Computed values

Crystal	System	Functional	Remark	Initial-state Ga 1s binding energy relative to the average for gallium in the defect-free film [eV]	Ga 1s BE shift (initial state only, same atom, defective minus pristine) [eV]
a-InGaZnO$_4$ cooled at a rate of 3 × 10¹² K/s	Ga atom (bonded to 4 O; 3.99 Å from the defect) at interstitial H (charge +1; as a hydroxyl; nearest metals Zn at 2.4 Å, Zn at 2.5 Å, In at 2.6 Å, Ga at 2.9 Å and In at 3.0 Å)	r²SCAN	not checked against measurements; a learned potential made the glass; includes a lasting rearrangement of the glass; without the cell's charged background, about 0.2 eV higher per unit of positive charge; with the core hole its sign may differ	-0.01	-0.02